Simulation summary

| Compound | Symmetry | Case | Functional | Frequency of the lowest Γ-point optical mode (negative values denote imaginary frequencies) [cm-1] |
|---|---|---|---|---|
| CdCuPF | #187 | - | PET-MAD-S 1.6 (machine-learned potential) | 46.26 |
| AgGaO₂ | #156 | - | PBE | 18.18 |
| CsPbBr2Cl | P4/mmm | -1% biaxial strain in the (110) plane | PET-MAD-S 1.6 (machine-learned potential) | -26.10 |
| LaYO₃ | #156 | - | SevenNet-l3i5 (machine-learned potential) | 109.1 |
| SiGe7 | P-43m | - | GFN1-xTB (tight binding) | 60.96 |
| GaSe | - | two-dimensional (2D) nanosheet, ε_biax = +1.6% in plane | PBEsol | 53.25 |
| MoSeTe | #187 | +2% equibiaxial strain in (0001), other strain components zero | rev-vdW-DF2 | 22.66 |
| NbSe₂ | - | two-dimensional (2D) nanosheet, ε_biax = +1.5% in plane | GFN1-xTB (tight binding) | 108.3 |